Relaxed structures from a DFT study of these cases:
- Sn on Ga's site with added F near the interface of amorphous HfO2 on amorphous InGaZnO4
- Sn on Ga's site near the interface of amorphous HfO2 on amorphous InGaZnO4

They can include metastable forms and reference structures, such as a clean host or a free molecule. Learned potentials proposed many of the starting structures, and made any amorphous part.

A periodic cell (FGa19Hf40In20O160SnZn20), relaxed in HSE06:
261
Lattice="11 0 0 0 11 0 0 0 26.3517" pbc="T T T"
O 7.894 1.089 0.05
O 6.026 8.438 0.098
In 1.691 9.343 0.246
O 4.344 5.744 0.413
O 5.165 0.12 0.483
Ga 0.833 4.335 0.703
O 3.408 8.307 0.652
O 10.349 5.586 0.781
In 9.565 2.115 0.912
Zn 5.168 2.056 1.002
O 0.164 7.97 1.123
Zn 6.897 7.428 1.529
O 7.638 9.82 1.503
O 7.148 5.397 1.627
In 9.673 9.549 1.844
In 4.835 9.584 1.806
In 1.859 1.054 1.922
O 0.725 10.3 1.872
Zn 7.222 0.622 2.047
O 0.721 2.846 1.985
O 1.806 5.387 1.959
Ga 8.979 5.481 2.106
In 3.591 6.628 2.146
O 3.603 2.184 2.229
O 8.713 7.426 2.217
O 6.544 2.441 2.366
Ga 0.633 6.79 2.472
O 9.192 3.656 2.58
O 9.199 0.919 2.698
O 5.304 7.754 2.758
O 3.2 10.471 2.813
Zn 2.922 3.82 2.924
Zn 6.13 4.248 2.878
O 1.964 7.849 3.112
O 5.839 10.853 3.411
O 4.462 4.963 3.479
O 10.394 5.902 3.518
Ga 1.665 9.643 3.582
Zn 4.225 0.954 3.719
Zn 8.101 2.454 3.798
In 0.037 3.853 3.781
O 10.151 9.306 3.904
O 1.177 0.597 4.112
In 8.97 7.569 4.367
O 7.505 5.944 4.488
In 10.148 0.363 4.608
O 1.927 4.052 4.582
In 5.67 7.147 4.723
Ga 6.803 10.357 4.873
O 6.726 3.18 5.032
O 3.584 6.872 5.027
O 7.18 8.601 5.009
O 10.173 2.686 5.223
O 8.151 0.62 5.289
O 3.675 1.714 5.401
O 2.06 9.463 5.436
In 3.515 4.876 5.601
Ga 7.13 4.748 5.838
In 1.968 0.622 6.12
Zn 5.362 2.115 6.098
O 10.015 7.251 6.108
Ga 2.941 8.057 6.231
O 5.926 0.071 6.343
O 5.538 5.567 6.314
O 10.915 10.735 6.521
Zn 0.248 8.782 6.707
O 4.712 8.44 6.819
Ga 10.57 3.148 6.977
Ga 7.704 1.032 7.099
O 8.16 4.837 7.363
O 1.686 7.511 7.44
Ga 4.859 10.13 7.512
O 0.943 1.975 7.613
O 3.136 4.609 7.618
O 10.841 4.864 7.588
O 6.406 2.254 7.727
Sn 9.356 6.416 7.743
Zn 5.596 6.917 7.73
O 3.131 10.745 7.724
O 9.152 2.227 7.776
Zn 1.556 5.676 8.143
F 9.558 8.553 8.124
O 8.351 10.801 8.273
In 10.361 0.427 8.464
O 7.417 7.164 8.556
In 7.769 3.445 8.969
O 0.625 9.699 8.988
O 5.752 10.356 9.068
Zn 2.002 2.312 9.172
In 7.64 9.158 9.246
Ga 4.12 4.585 9.279
O 4.575 6.463 9.283
Ga 2.393 10.065 9.305
Zn 5.501 1.39 9.442
O 3.922 2.728 9.532
O 10.315 6.657 9.517
O 6.11 4.491 10.037
O 3.618 8.915 10.019
Ga 10.875 8.436 10.106
O 2.421 5.441 10.153
O 2.203 0.54 10.328
O 7.157 1.969 10.322
O 10.087 0.99 10.444
In 6.329 6.549 10.602
Ga 3.147 7.175 10.591
O 8.983 3.982 10.656
O 9.249 9.094 10.716
Ga 9.639 5.678 10.92
O 1.346 2.799 10.959
O 6.474 8.669 10.973
O 1.38 7.916 11.098
Ga 4.959 9.825 11.053
O 5.048 0.657 11.266
In 8.31 0.638 11.358
Zn 0.658 0.633 11.551
In 3.416 1.855 11.57
Zn 6.795 3.355 11.731
Ga 1.737 4.42 11.677
O 8.17 6.452 11.664
O 4.537 6.738 11.901
O 0.025 5.181 11.981
O 3.526 3.916 12.147
In 9.871 3.198 12.473
In 8.604 8.47 12.619
O 0.305 9.957 12.56
O 4.306 9.44 12.765
O 7.97 2.157 12.9
Ga 4.47 5.227 12.912
Ga 1.06 8.322 12.966
O 7.929 10.5 12.999
O 10.847 1.579 13.219
O 6.195 4.536 13.169
O 2.71 1.043 13.343
O 10.401 7.483 13.381
O 2.022 6.698 13.462
Zn 5.553 8.285 13.515
O 1.254 3.935 13.635
Zn 7.771 5.795 13.743
O 7.241 7.636 13.873
O 9.415 4.589 13.999
Zn 10.403 10.741 13.992
Hf 0.249 5.715 14.15
Zn 3.319 10.326 14.135
Hf 1.493 2.14 14.477
Hf 7.444 0.949 14.612
O 4.269 5.517 14.736
O 1.875 8.867 14.731
O 5.682 2.254 15.084
Hf 3.003 7.146 15.272
O 4.727 8.219 15.333
O 9.02 10.889 15.334
Hf 5.678 4.229 15.413
O 0.714 0.32 15.524
O 8.472 2.348 15.71
O 7.358 5.183 15.675
O 6.123 10.829 15.74
O 1.662 5.677 15.839
O 2.927 2.632 15.87
O 10.21 6.007 15.922
O 0.149 2.786 15.951
O 3.382 10.736 16.053
Hf 9.195 4.262 16.197
Hf 4.55 1.259 16.535
Hf 10.03 1.161 16.56
Hf 1.338 9.735 16.717
Hf 5.859 9.04 16.787
O 7.529 8.037 16.936
O 2.421 7.868 17.138
O 10.824 8.261 17.127
O 5.408 4.29 17.348
Hf 0.603 6.411 17.446
Hf 1.78 3.351 17.491
O 10.893 4.337 17.66
O 10.494 10.602 17.799
O 5.109 7.414 17.92
O 8.317 4.612 17.961
O 5.87 1.478 18.053
Hf 9.056 8.751 18.131
Hf 6.755 6.106 18.161
O 9.349 1.967 18.285
O 3.487 2.279 18.273
O 2.272 10.272 18.352
O 5.113 9.929 18.521
O 7.967 10.393 18.545
O 2.109 5.152 18.557
O 1.049 1.987 18.674
Hf 3.556 8.509 19.014
Hf 5.23 3.218 19.162
O 8.134 7.189 19.206
Hf 9.832 3.755 19.296
O 10.593 6.15 19.317
Hf 9.689 0.397 19.632
Hf 6.323 0.256 19.744
Hf 2.571 0.85 19.687
O 5.845 5.296 19.706
O 1.676 7.779 19.686
O 9.991 8.998 19.957
O 6.849 2.522 20.186
O 4.571 1.281 20.379
Hf 1.374 5.772 20.367
O 8.642 4.766 20.524
O 0.539 0.171 20.609
O 3.007 9.929 20.612
O 9.728 2.177 20.731
O 0.414 4.043 20.726
O 4.266 7.602 20.658
O 4.17 3.836 20.79
O 8.114 0.165 20.906
Hf 9.255 6.669 20.908
Hf 0.805 9.13 21.023
O 2.278 2.003 21.388
O 5.992 9.926 21.439
Hf 4.66 5.728 21.585
Hf 7.524 3.581 21.748
O 0.155 7.037 21.736
Hf 0.385 2.24 21.867
O 7.925 7.826 21.864
O 2.539 5.941 21.977
Hf 4.187 9.24 22.249
Hf 4.127 2.341 22.32
O 6.492 5.232 22.285
Hf 7.904 9.777 22.377
O 2.075 8.701 22.596
O 10.068 9.559 22.569
O 4.043 0.242 22.844
O 8.923 5.609 22.843
O 6.165 2.45 22.894
O 5.071 7.408 23.087
O 8.743 2.874 23.206
O 4.132 4.293 23.203
Hf 1.523 6.976 23.429
O 0.595 0.821 23.453
O 0.409 3.395 23.521
Hf 7.234 6.741 23.558
O 8.504 0.128 24.003
O 7.236 8.788 24.1
O 3.242 2.123 24.297
Hf 9.691 4.417 24.317
Hf 10.394 10.417 24.363
Hf 7.35 1.98 24.539
O 3.956 9.289 24.494
O 6.112 0.333 24.59
O 0.075 6.039 24.551
O 2.934 6.355 24.688
Hf 4.116 0.256 24.872
O 5.869 5.875 24.878
O 0.61 8.647 24.891
Hf 1.189 2.058 24.999
Hf 3.951 4.374 25.162
O 8.475 6.411 25.224
Hf 4.558 7.443 25.294
O 8.187 3.644 25.504
O 5.5 3.115 25.76
Hf 10.143 7.284 25.833
Hf 7.271 10.039 25.777
O 10.8 0.78 25.929
O 10.702 3.307 25.918
O 9.294 9.265 25.882
O 2.217 3.701 25.996
O 2.372 0.393 26.128
Zn 6.768 4.766 26.201

A periodic cell (FGa19Hf40In20O160SnZn20), relaxed in HSE06:
261
Lattice="11 0 0 0 11 0 0 0 26.3517" pbc="T T T"
O 7.855 1.056 0.045
O 6.023 8.434 0.106
In 1.676 9.344 0.248
O 4.329 5.749 0.433
O 5.128 0.109 0.476
Ga 0.853 4.355 0.724
O 3.389 8.304 0.663
In 9.483 2.184 0.876
O 10.376 5.639 0.887
Zn 5.168 2.046 0.984
O 0.155 8.007 1.117
O 7.628 9.809 1.513
Zn 6.922 7.52 1.603
O 7.148 5.451 1.668
In 4.773 9.598 1.821
O 0.675 10.341 1.845
In 1.833 1.071 1.912
In 9.656 9.556 1.86
Zn 7.213 0.618 2.041
O 0.751 2.888 2.012
O 1.805 5.403 1.99
O 3.602 2.173 2.201
Ga 8.962 5.539 2.198
In 3.583 6.621 2.207
O 6.597 2.47 2.283
O 8.746 7.466 2.286
Ga 0.597 6.793 2.457
O 9.207 3.712 2.617
O 9.176 0.961 2.693
Zn 6.109 4.232 2.837
O 5.283 7.776 2.763
O 3.134 10.474 2.826
Zn 2.887 3.791 2.916
O 1.914 7.872 3.11
O 5.802 10.914 3.389
O 4.449 4.89 3.452
O 10.413 5.969 3.644
Ga 1.531 9.659 3.554
Zn 4.172 0.964 3.712
Zn 8.096 2.483 3.783
In 0.044 3.878 3.802
O 10.252 9.331 3.921
O 1.157 0.662 4.105
O 7.589 6.012 4.544
In 9.046 7.624 4.484
In 10.143 0.416 4.617
O 1.93 4.027 4.608
In 5.714 7.222 4.737
O 7.219 8.674 4.746
Ga 6.798 10.403 4.827
O 3.591 6.813 4.874
O 6.691 3.221 4.981
O 10.148 2.692 5.218
O 8.154 0.627 5.3
O 3.7 1.735 5.409
O 1.938 9.474 5.398
In 3.561 4.842 5.567
Ga 7.135 4.77 5.814
Ga 2.829 8.004 5.997
In 1.984 0.645 6.095
Zn 5.417 2.085 6.086
O 5.948 0.04 6.344
O 5.554 5.627 6.282
O 9.774 7.611 6.494
O 10.922 10.79 6.538
O 4.512 8.477 6.629
Zn 0.318 8.857 6.792
Ga 10.557 3.087 6.971
Ga 7.726 0.898 7.147
O 8.212 4.721 7.295
O 1.671 7.422 7.28
F 6.81 8.329 7.419
O 10.901 4.813 7.546
Ga 4.869 10.064 7.479
O 0.974 1.986 7.6
O 3.225 4.651 7.618
O 6.459 2.187 7.722
Zn 5.329 7.002 7.659
O 3.137 10.751 7.691
O 9.176 2.135 7.804
Sn 9.443 6.227 7.83
Zn 1.621 5.681 8.155
O 8.468 10.605 8.233
In 10.406 0.426 8.49
O 0.609 9.56 8.891
In 7.782 3.41 8.963
Zn 2.036 2.289 9.146
O 7.975 6.83 9.074
O 5.722 10.369 9.062
In 7.654 9.004 9.215
Ga 2.4 10.023 9.233
Ga 4.178 4.559 9.298
O 4.708 6.442 9.322
Zn 5.51 1.363 9.422
O 3.941 2.696 9.508
O 10.605 6.677 9.487
O 3.648 8.876 9.932
O 6.11 4.396 10.086
O 2.505 5.451 10.161
Ga 0.006 8.409 10.221
O 2.167 0.476 10.281
O 7.2 1.912 10.304
O 10.126 0.946 10.458
O 9.1 4.008 10.527
In 6.461 6.446 10.637
Ga 3.244 7.17 10.638
O 9.321 9.002 10.67
Ga 9.698 5.727 10.844
O 1.404 2.777 10.939
O 6.496 8.618 10.925
Ga 4.991 9.82 10.976
O 1.513 7.954 11.187
In 8.339 0.592 11.349
O 5.065 0.659 11.279
In 3.408 1.822 11.545
Zn 0.69 0.604 11.587
Ga 1.769 4.403 11.671
Zn 6.711 3.241 11.751
O 8.268 6.37 11.786
O 4.617 6.709 11.932
O 0.056 5.169 11.956
O 3.563 3.89 12.131
In 9.857 3.213 12.413
In 8.666 8.427 12.624
O 0.28 9.919 12.563
O 4.321 9.418 12.693
O 7.968 2.129 12.881
Ga 4.494 5.19 12.931
Ga 1.108 8.32 13.034
O 8.03 10.464 13.001
O 10.827 1.586 13.197
O 6.214 4.49 13.181
O 2.667 0.991 13.3
O 10.458 7.457 13.4
O 2.067 6.658 13.495
Zn 5.557 8.239 13.451
O 1.297 3.909 13.617
Zn 7.81 5.781 13.754
O 7.255 7.637 13.863
O 9.463 4.543 14.006
Zn 10.354 10.747 13.968
Hf 0.282 5.673 14.149
Zn 3.367 10.298 14.101
Hf 1.486 2.11 14.464
Hf 7.457 0.937 14.621
O 1.911 8.846 14.736
O 4.296 5.474 14.756
O 5.69 2.228 15.082
Hf 3.034 7.099 15.293
O 4.74 8.197 15.29
Hf 5.722 4.202 15.414
O 9.016 10.875 15.361
O 0.704 0.297 15.511
O 8.47 2.332 15.719
O 7.395 5.17 15.666
O 6.132 10.807 15.725
O 2.922 2.591 15.855
O 0.149 2.774 15.94
O 1.685 5.625 15.865
O 10.236 5.988 15.917
O 3.396 10.712 16.02
Hf 9.225 4.243 16.199
Hf 4.549 1.238 16.527
Hf 10.039 1.145 16.574
Hf 1.346 9.718 16.706
Hf 5.861 9.011 16.76
O 7.537 8.027 16.935
O 2.427 7.848 17.138
O 10.832 8.248 17.127
O 5.438 4.274 17.35
Hf 1.787 3.343 17.477
Hf 0.612 6.394 17.453
O 10.899 4.318 17.665
O 10.502 10.589 17.809
O 5.107 7.386 17.895
O 5.864 1.455 18.046
O 8.331 4.606 17.963
Hf 9.062 8.74 18.132
Hf 6.762 6.087 18.171
O 9.359 1.961 18.296
O 3.492 2.277 18.262
O 2.292 10.263 18.33
O 5.124 9.899 18.504
O 7.98 10.385 18.549
O 1.057 1.966 18.647
O 2.114 5.136 18.567
Hf 3.561 8.49 19.008
Hf 5.227 3.2 19.16
O 8.136 7.179 19.208
Hf 9.83 3.756 19.308
O 10.592 6.127 19.323
Hf 9.682 0.389 19.639
Hf 6.317 0.235 19.738
Hf 2.568 0.837 19.676
O 5.853 5.278 19.714
O 1.673 7.765 19.679
O 9.992 8.972 19.964
O 6.846 2.497 20.172
O 4.564 1.263 20.368
Hf 1.376 5.76 20.374
O 8.643 4.759 20.548
O 0.537 0.16 20.603
O 3.001 9.91 20.602
O 0.421 4.026 20.726
O 4.264 7.582 20.653
O 9.716 2.171 20.753
O 4.178 3.821 20.796
O 8.105 0.154 20.905
Hf 9.254 6.672 20.92
Hf 0.81 9.116 21.022
O 2.273 1.994 21.374
O 5.981 9.915 21.436
Hf 4.657 5.715 21.599
Hf 7.502 3.558 21.741
O 0.158 7.031 21.741
Hf 0.386 2.228 21.868
O 7.909 7.822 21.863
O 2.535 5.931 21.987
Hf 4.181 9.222 22.249
Hf 4.113 2.326 22.323
O 6.495 5.216 22.297
Hf 7.895 9.774 22.383
O 2.074 8.688 22.596
O 10.052 9.563 22.572
O 4.022 0.221 22.838
O 6.141 2.424 22.877
O 8.938 5.645 22.861
O 5.076 7.39 23.089
O 4.129 4.283 23.213
O 8.675 2.914 23.254
Hf 1.518 6.97 23.444
O 0.591 0.82 23.454
O 0.37 3.39 23.522
Hf 7.228 6.735 23.561
O 8.48 0.125 24
O 7.234 8.77 24.105
O 3.224 2.107 24.29
Hf 9.672 4.425 24.34
Hf 10.37 10.431 24.366
O 3.942 9.268 24.497
O 6.084 0.32 24.585
Hf 7.283 1.994 24.572
O 0.076 6.034 24.588
O 2.938 6.347 24.689
Hf 4.086 0.237 24.867
O 5.868 5.862 24.896
O 0.592 8.648 24.888
Hf 1.171 2.076 25.004
Hf 3.969 4.379 25.176
O 8.476 6.348 25.253
Hf 4.554 7.437 25.327
O 8.223 3.597 25.611
O 5.53 3.098 25.727
Hf 10.133 7.291 25.848
Hf 7.25 10.03 25.776
O 10.747 0.836 25.911
O 10.718 3.363 25.941
O 9.274 9.258 25.878
O 2.232 3.701 26.007
O 2.334 0.389 26.117
Zn 6.832 4.821 26.226
